First-principles data

Within r2SCAN, Sc4AgZn5 (P4/mmm, No. 123) is found to have a nearest neighbours (Ag–Zn) of 2.75 Å and a nearest neighbours (Sc–Zn) of 2.86 Å.
Cs6HCl2F3 (C2/m, No. 12) was studied in r²SCAN+rVV10, where its nearest neighbours (Cs–F) equals 2.97 Å, its nearest neighbours (Cs–H) equals 3.24 Å and its nearest neighbours (Cs–Cl) equals 3.35 Å.